Calculated properties

At the r²SCAN+D3(BJ) level, Al₃GaGeSb₂Te (Cm) shows a hole mass (harmonic mean over directions) of 0.204 m_e and an energy of mixing from Ga4GeSb2Te and Al4GeSb2Te in the I-42m structure of 1.659 meV/atom.